DFT results

Calculations on a ferroelectric Pca2_1 ZrO2(001) film sandwiched between Mo(110) electrodes under short-circuit conditions (8 cation planes thick, bcc Mo strained to fit the film, abrupt single-domain model, polarization counted from cubic fluorite, with 1/2 O added for each outermost cation at its top interface) with PBEsol on r²SCAN+rVV10 geometries (remark: not checked against measurements) yield a shift in the average of the top and bottom electron barriers on switching the polarization from down to up of 0.03 eV and an excess energy of the P↑ state over the P↓ state of -0.13 J/m2.

With PBEsol on r²SCAN+rVV10 geometries, we obtain for a shorted capacitor of polar (Pca21) Hf0.5Zr0.5O2 (001) on Ti-ended TiN(111) and under Nb-ended NbN(111) (8 cation planes thick, ordered alloy, rock-salt TiN and rock-salt NbN strained to fit the film, abrupt single-domain model, polarization counted from cubic fluorite) (remark: not checked against measurements; an electrode reconstructed; a band edge may be pinned at the Fermi level; electrons in the film probably pin an interface's barrier) a shift in the average of the top and bottom electron barriers on switching the polarization from down to up of -0.07 eV.

With RPBE on r²SCAN+rVV10 geometries, we obtain for a shorted capacitor of polar (Pca21) Hf0.5Zr0.5O2 (001) between Ti-ended TiN(111) electrodes (8 cation planes thick, ordered alloy, rock-salt TiN strained to fit the film, abrupt single-domain model, polarization counted from cubic fluorite, with W in place of the metal of the electrode's first plane at its top interface) (remark: not checked against measurements) a shift in the average of the top and bottom electron barriers on switching the polarization from down to up of 0.39 eV and an excess energy of the P↑ state over the P↓ state of -1.59 J/m2.

Calculations on a shorted capacitor of polar (Pca21) Hf0.5Zr0.5O2 (111) between Rh(111) electrodes (6 cation planes thick, ordered alloy, fcc Rh strained to fit the film, abrupt single-domain model, polarization counted from cubic fluorite, with 1 O removed for each outermost cation at its top interface) with TASK on r²SCAN+rVV10 geometries (remark: not checked against measurements) yield a shift in the average of the top and bottom electron barriers on switching the polarization from down to up of -0.29 eV.

Calculations on a ferroelectric Pca2_1 ZrO2(111) film sandwiched between Ru(0001) electrodes under short-circuit conditions (6 cation planes thick, hcp Ru strained to fit the film, abrupt single-domain model, polarization counted from cubic fluorite, with 1/2 N added for each outermost cation at its top interface) with RPBE on r²SCAN+rVV10 geometries (remark: not checked against measurements) yield a shift in the average of the top and bottom electron barriers on switching the polarization from down to up of -0.03 eV and an excess energy of the P↑ state over the P↓ state of -0.36 J/m2.

With TASK on r²SCAN+rVV10 geometries, we obtain for a ferroelectric Pca2_1 ZrO2(001) film sandwiched between Ti-terminated TiN(111) electrodes under short-circuit conditions (8 cation planes thick, rock-salt TiN strained to fit the film, abrupt single-domain model, polarization counted from cubic fluorite, with 1/2 O added for each outermost cation at its top interface) (remark: not checked against measurements; a band edge is near the Fermi level in r2SCAN+rVV10, so carriers may spill into the film; electrons in the film probably pin an interface's barrier) a shift in the average of the top and bottom electron barriers on switching the polarization from down to up of 0.35 eV.

With TASK on r²SCAN+rVV10 geometries, we obtain for a ferroelectric Pca2_1 HfO2(001) film sandwiched between Mo(110) electrodes under short-circuit conditions (8 cation planes thick, bcc Mo strained to fit the film, abrupt single-domain model, polarization counted from cubic fluorite, with 1/2 H added for each outermost cation at its top interface) (remark: not checked against measurements) a shift in the average of the top and bottom electron barriers on switching the polarization from down to up of 0.00 eV.

Calculations on a ferroelectric Pca2_1 Hf0.5Zr0.5O2(001) film sandwiched between W(110) electrodes under short-circuit conditions (film of 8 cation layers, cation-ordered alloy, lattice-matched bcc W, sharp interfaces and one domain, cubic fluorite as the P = 0 reference, first metal plane of the top electrode made of Mo) with r²SCAN+rVV10 (remark: not checked against measurements) yield a shift in the average of the top and bottom electron barriers on switching the polarization from down to up of -0.27 eV, an excess energy of the P↑ state over the P↓ state of 0.20 J/m2 and a V_top for equally stable P↑ and P↓ states (first order) of -0.17 V.

With r²SCAN+rVV10, we obtain for a ferroelectric Pca2_1 HfO2(001) film sandwiched between W(110) electrodes under short-circuit conditions (8 cation planes thick, bcc W strained to fit the film, abrupt single-domain model, polarization counted from cubic fluorite, with 1 O added for each outermost cation at its top interface) (remark: not checked against measurements) a shift in the average of the top and bottom electron barriers on switching the polarization from down to up of -0.46 eV, an excess energy of the P↑ state over the P↓ state of 0.04 J/m2 and a V_top for equally stable P↑ and P↓ states (first order) of -0.04 V.

Calculations on an MFM capacitor at 0 V (ferroelectric: Pca21 Hf0.5Zr0.5O2 (111), both electrodes: Pt (111)) (6 cation planes thick, ordered alloy, fcc Pt strained to fit the film, abrupt single-domain model, polarization counted from cubic fluorite, with 1/2 O removed for each outermost cation at its top interface) with LDA on r²SCAN+rVV10 geometries (remark: not checked against measurements; an electrode reconstructed) yield a shift in the average of the top and bottom electron barriers on switching the polarization from down to up of 0.06 eV and an excess energy of the P↑ state over the P↓ state of 0.11 J/m2.

With RPBE on r²SCAN+rVV10 geometries, we obtain for a shorted capacitor of polar (Pca21) Hf0.5Zr0.5O2 (111) between Ru(0001) electrodes (6 cation planes thick, ordered alloy, hcp Ru strained to fit the film, abrupt single-domain model, polarization counted from cubic fluorite, with Mo in place of all the outermost cations and 1 O added for each outermost cation at its top interface) (remark: not checked against measurements; rough, as the potential in the film isn't linear) a shift in the average of the top and bottom electron barriers on switching the polarization from down to up of -0.13 eV.

Calculations on a short-circuited W(110)/wurtzite Al0.67Sc0.33N(0001)/W(110) capacitor (8 cation planes thick, ordered alloy with zigzag chains of the rarer cation, bcc W strained to fit the film, abrupt single-domain model, with 2/3 N added for each outermost cation at its top interface) with RPBE on r²SCAN+rVV10 geometries (remark: not checked against measurements; an electrode reconstructed) yield a shift in the average of the top and bottom electron barriers on switching the polarization from down to up of -0.18 eV and an excess energy of the P↑ state over the P↓ state of -1.44 J/m2.